DFT-HSE06 predicts that a C_{O}-v_{O} pair in monoclinic zirconium(IV) oxide (P21/c, No. 14) (remark: shallow levels aren't counted) has a lowest stable charge state of -2 e. DFT-r2SCAN predicts that the (010) surface of Ba8Ni6N7 (C2/c) (ending in 2 Ba over 2 N) has a mean in-plane tensile surface stress of 0.6 N/m. DFT-r2SCAN gives a (-111)-oriented triclinic CuB2S4O16 surface (P-1, No. 2) (a half layer of O termination above 2 O, B, O, a half layer of O and O, from the bulk band edges) an electron affinity (EA) of 7.07 eV. DFT-r2SCAN gives a (10-11)-oriented hexagonal AuNbS2 surface (P-6m2, No. 187) (Nb termination above S) an E_vac − EF of 3.83 eV. r2SCAN+U gives a chemically disordered alloy of Zn0.25Mn0.75V2O4 (I41/a, No. 88) an average magnitude of the local Mn spin moment (atomic spheres) of 4.02 μB and an average magnitude of the local V spin moment (atomic spheres) of 1.51 μB. DFT-HSE06 predicts that Mg on La's site in tetragonal LaOF (P4/nmm) (remark: further charges may be stable) has an ε(-1/0) − Ev of 0.79 eV and an Ec − ε(-1/0) of 5.58 eV. r2SCAN+rVV10 with HSE06 band edges gives interstitial Te in HgZn2Te3 (Cc) an ε(+1/+2) − Ev of 0.11 eV, an Ec − ε(+1/+2) of 1.33 eV, an ε(0/+1) − Ev of 0.28 eV and an Ec − ε(0/+1) of 1.16 eV. r2SCAN with HSE06 band edges predicts that the point defect Si_{Sb} in wurtzite-derived Mg2SbN3 (Cmc21, No. 36) has a no. of unpaired e⁻ (charge +2) of 1, a no. of unpaired e⁻ (charge +1) of 0.00, a no. of unpaired e⁻ (charge 0) of 1 and a no. of unpaired e⁻ (charge -1) of 0.00. r2SCAN+rVV10 gives a chemically disordered alloy of Mo0.95Zr0.05Se2 (R3m, No. 160) an alloy mixing energy E_mix of 15.1 meV atom⁻¹, a regular-solution interaction parameter of 0.952 eV per shared site, a net spin moment ms of 0.00 μB/atom, a ρ of 6.77 g/cm3 and an excess volume relative to Vegard's law of -0.7 %. DFT-HSE06 gives a (101)-oriented chalcopyrite BeSnAs2 surface (I-42d, No. 122) (Sn termination above As, from the bulk band edges) an ionisation energy of 5.19 eV. r2SCAN+U predicts that the (001) face of monoclinic barium chromate(V) (C2, No. 5) (Ba termination above 3 O, from the bulk band edges) has an ionisation energy of 2.39 eV. DFT-r2SCAN gives a (102)-oriented tetragonal Cu2InGaSe4 surface (I-4, No. 82) (a half layer of Se termination above Cu2InGaSe2) an E_vac − EF of 4.87 eV. r2SCAN+rVV10 with HSE06 band edges gives Tl on S's site in Tl2SiS3 (P-1) (site 2i at 0.13 0.51 0.23) (remark: further charges may be stable) an ε(+2/+3) − Ev of 0.72 eV, an Ec − ε(+2/+3) of 1.92 eV, an ε(+1/+2) − Ev of 0.76 eV, an Ec − ε(+1/+2) of 1.88 eV, an ε(0/+1) − Ev of 1.87 eV and an Ec − ε(0/+1) of 0.77 eV. DFT-r2SCAN gives a random alloy of Zr5Ge2.25Pt0.75 (P63/mcm) a mean atomic volume of 20.0 Å³/atom. r2SCAN with HSE06 band edges predicts that the point defect F_{S} in orthorhombic KBi2CuS4 (Cmc21, No. 36) (Wyckoff position 4a at (0, 0.43, 0.01), chemical potentials most favourable to the defect) has an E_f(q = +1, EF = E_VBM) of -0.12 eV, an E_f(q = -1, EF = E_VBM) of 2.59 eV, an E_f(q = -2, EF = E_VBM) of 3.94 eV and an E_f(q = -3, EF = E_VBM) of 5.10 eV. DFT-HSE06 predicts that a (110)-oriented κ-aluminium trifluoride surface (2 F (out of 3 F) termination above F (out of 3 F) and Al2F2, from the bulk band edges) has an ionisation energy of 14.39 eV.